DFT results

| crystal | symmetry | case | functional | remark | result | expt. |
|---|---|---|---|---|---|---|
| (100)-oriented IrSbTe surface | Pca2₁ | 6.4 Å slab | PBEsol | - | theoretical energy gap 0.4 eV | - |
| CsK₂Nb₄O₁₂Rb | I4/mmm | - | MACE-MPA-0 (machine-learned potential) | - | Debye temperature from elastic constants 611.4 K | - |
| GaIn₃Se₂Te₂ | P3m1 | neutral In_Te (next to 3 Ga), 32 atoms per supercell, pure elements as reference | PBE+D3(BJ) | - | E_form 1.9 eV | - |
| MoN₂Ti | P3̄m1 | - | MACE-MPA-0 (machine-learned potential) | - | lowest optical phonon frequency at Γ (imaginary shown as negative) 168.6 1/cm | - |
| AlGe₁₀Si | P1 | mid pair | PBEsol | doubtful | pairwise interaction energy ΔE_int (positive = repulsive) 0.074 eV | - |
| (100)-oriented Al₄InSb₅ surface | Imm2 | 4.5 Å slab | vdW-DF-cx | - | ionization energy 5.0 eV | - |
| (100)-oriented NbO₄W surface | Cmmm | 7.0 Å slab | PBE | - | surface energy 1.3 J/m² | - |
| Sb₂Se₂Te | R3m | sheet, 2L | LDA | doubtful | E_vac − E_CBM 4.6 eV | - |
| AlBN₂ | Amm2 | - | HSE06@PBE | - | theoretical energy gap 4.1 eV | - |
| GaAlSb2 | R3m | Zn substituting for Ga, 25% Zn | LDA | - | theoretical maximum bandgap in the neighbourhood of the Fermi energy 0.320 eV; theoretical highest occupied to lowest unoccupied eigenvalue gap 0.000 eV | - |
| (110)-oriented InSb surface | - | 18.4 Å slab | WC | - | E_vac − E_CBM 4.0 eV | electron affinity 4.59 eV (single crystal, (110) face, photoelectric threshold minus gap) |
| GaN₃Sc₂ | P1̄ | Hf_Sc (site 3 of 3), 1 of 8 replaced | PBE | doubtful | substitutional energy 0.2 eV | - |